compound & symmetry & case & functional & remark & surface energy [J/m2] \\
\hline
BiAlTeO6 & P-31c & (0001) surface & r2SCAN meta-GGA & may be polar & 2.4 \\
AsOCl & P2$_1$2$_1$2$_1$, orthorhombic & (101)-oriented surface & r2SCAN+D4 & - & 0.1 \\
MnFe$_3$Ga & P2$_1$/m, monoclinic & (001)-oriented surface & r2SCAN meta-GGA & - & 2.0 \\
Fe5SiB2 & I4/mcm & (213) surface & r2SCAN meta-GGA & - & 2.4 \\
ReRuB & Cmmm & (110) surface & r2SCAN meta-GGA & - & 0.7 \\
ordered Sn$_2$SiSe$_{1.5}$S$_{2.5}$ & P1, triclinic & (11$\bar{2}$)-oriented surface & r2SCAN+rVV10 & - & 0.3 \\
ZnIn$_2$Ga$_2$As$_4$Te & P1, triclinic & (10$\bar{2}$)-oriented surface & r2SCAN+rVV10 & - & 0.7 \\
In$_{14}$O$_{15}$ & Cm, monoclinic & (112)-oriented surface & r2SCAN meta-GGA & - & 0.7 \\
SrCdSn$_2$O$_6$ & R3, rhombohedral & (10$\bar{1}$7)-oriented surface & r2SCAN meta-GGA & - & 0.9 \\
CuInHfSe$_3$ & Cmcm, orthorhombic & (010)-oriented surface & r2SCAN+rVV10 & - & 0.3 \\
MgVS2 & P4/mmm & (110) surface & r2SCAN+rVV10 & - & 0.8 \\
RbKTiMoN$_4$ & Pca2$_1$, orthorhombic & (012)-oriented surface & r2SCAN meta-GGA & may be polar & 1.1 \\
CoNi$_3$Si$_8$ & Pm$\bar{3}$m, cubic & (111)-oriented surface, non-spin-polarized & r2SCAN meta-GGA & - & 1.3 \\
Lu$_3$BiMo$_2$O$_{12}$ & P$\bar{1}$, triclinic & (101)-oriented surface & r2SCAN+U & perhaps lowered by a distortion & 0.8 \\
CuSc$_6$N$_4$ & I4/mmm, tetragonal & (114)-oriented surface & r2SCAN meta-GGA & - & 1.5 \\
Th4TiGe4MoN14 & P-4 & (201) surface & r2SCAN meta-GGA & - & 1.4 \\
Be$_2$PO$_3$N & P2$_1$/m, monoclinic & (001)-oriented surface & r2SCAN meta-GGA & - & 0.3 \\
BaTaN$_2$ & P4/nmm, tetragonal & (001)-oriented surface & r2SCAN meta-GGA & - & 0.2 \\
Sc$_2$NbB$_5$ & Pmma, orthorhombic & (111)-oriented surface & r2SCAN meta-GGA & - & 2.8 \\
chalcopyrite Ga$_{0.5}$Al$_{0.5}$P & - & (103)-oriented surface & r2SCAN meta-GGA & - & 1.2 \\
Cu$_{15}$Zn$_8$GeS$_{24}$ & P3m1, trigonal & (0001)-oriented surface & r2SCAN meta-GGA & - & 0.5 \\
SrCo2Al9 & P6/mmm & (10-11) surface, no spin & r2SCAN meta-GGA & - & 1.5 \\
Ga$_2$Te$_5$ & Cmc2$_1$, orthorhombic & (023)-oriented surface & r2SCAN+rVV10 & may be polar & 0.4 \\
CeZr$_2$GeO$_8$ & I$\bar{4}$2m, tetragonal & (103)-oriented surface & r2SCAN meta-GGA & - & 1.4 \\
BeTe & P42/mnm & (301) surface & r2SCAN meta-GGA & - & 0.3 \\
RuOsIr$_4$Zn$_2$Ga$_4$Ge$_4$ & Pnn2, orthorhombic & (103)-oriented surface & r2SCAN meta-GGA & - & 1.6 \\
Ca$_2$Mo$_3$O$_8$ & P6$_3$mc, hexagonal & (0001)-oriented surface & r2SCAN meta-GGA & may be polar & 1.1 \\
ZnGeAsP & Cc & (11-1) surface & r2SCAN meta-GGA & - & 0.9 \\
LaCu$_2$Ga$_8$ & I4/mmm, tetragonal & (104)-oriented surface & r2SCAN meta-GGA & - & 0.9 \\
Mg$_2$SnAs$_2$Se & I$\bar{4}$m2, tetragonal & (105)-oriented surface & r2SCAN meta-GGA & may be polar & 0.8 \\
CsInHf$_7$O$_{16}$ & P1, triclinic & (102)-oriented surface & r2SCAN meta-GGA & - & 1.0 \\
ordered Sb$_2$Se$_{2.5}$S$_{0.5}$ & R$\bar{3}$m, rhombohedral & (10$\bar{1}$7)-oriented surface & r2SCAN+rVV10 & perhaps lowered by a distortion & 0.3 \\